MgCdTe2 [P3m1, no. 156] by LDA => lattice constant a 4.528 Å, lattice constant c 7.394 Å, density 4.956 g/cm³, mean distance to the nearest neighbour 2.769 Å, shortest distance from Cd to its first shell of neighbours 2.784 Å, longest distance from Cd to its first shell of neighbours 2.784 Å
In5Sb3Bi2 [R3m, no. 160] by PET-OMat-S (machine-learned potential) => bulk modulus 34 GPa